First-principles data

K₂ScSbTe₄ (space group P2/m), neutral antimony vacancy, 32-atom cell
functional: HSE06
remark: doubtful: a missing or small moment may come from starting with too little spin, or none
calculated occupied-unoccupied gap: 0.000 eV